Computed values

At the DFT-r2SCAN level, the (010) facet of CrU2N3 [Immm, #71] (slab thickness = 7.4 Å) (remark: doubtful: it includes the strain energy of another functional's geometry) shows a surface energy per unit area of 1.86 J m-2. At the r2SCAN+SOC level, the (100) facet of Sn2AuPdLa [P4/nmm, #129] (slab thickness = 4.6 Å) (remark: doubtful: it includes the strain energy of another functional's geometry) shows a surface energy per unit area of 0.92 J m-2.